Within r2SCAN, K diffusing interstitially in In2O3 (bixbyite, charge state +1) (remark: this method missed its lab check) is found to have a migration barrier in all three dimensions of 1.91 eV. Within RPA+ on r2SCAN's orbitals, the Ni–vacancy pair moving on the Zn sublattice in OZn (wurtzite, charge state -2, unpaired electrons: 2) (remark: this method missed its lab check) is found to have an activation energy for migration in the (0 0 1) plane of 1.01 eV.